Simulation summary

## CO2/Ru(10-11) adsorption system
rev-vdW-DF2 results
minimum adsorbate–surface O–Ru distance: 2.13 Å
minimum adsorbate–surface C–Ru distance: 2.02 Å
largest O-C bond length inside the adsorbate: 1.36 Å